According to r2SCAN+rVV10, ZrVGe (001) (I4/mmm) (14.4 Å film) has a work function of 3.05 eV.
According to r2SCAN+SOC, Sc6Sb3AsSe2 (C2/m) has a density of states within about 0.4 eV of the Fermi level of 0.378 states/eV per atom.